DFT results

Compound  Space group  measured  Method  Result
copper germanium telluride  Imm2  Cu2GeTe3 (tetragonal ZnS-type): density = 6.168 g/cm³ (X-ray)  r2SCAN+rVV10  theoretical density 6.11 g/cm³; cohesive energy 3.40 eV atom⁻¹; density of states at the Fermi energy 0.156 per eV per atom
Au<sub>3</sub>P<sub>2</sub>Y  Fd-3m  -  r2SCAN+rVV10  theoretical density 10.60 g/cm³; energy above the convex hull of competing phases 161 meV atom⁻¹; cohesive energy 4.32 eV atom⁻¹; density of states at the Fermi energy 0.32 per eV per atom
Mg<sub>3</sub>S<sub>5</sub>Sr<sub>2</sub>  I4/mmm  -  r2SCAN  theoretical density 2.85 g/cm³; energy above the convex hull of competing phases 267 meV atom⁻¹; cohesive energy 4.07 eV atom⁻¹
CaGe<sub>2</sub>InRu  C2/m  -  r2SCAN  theoretical density 6.30 g/cm³; energy above the convex hull of competing phases 32 meV atom⁻¹; cohesive energy 4.17 eV atom⁻¹; density of states at the Fermi energy 0.20 per eV per atom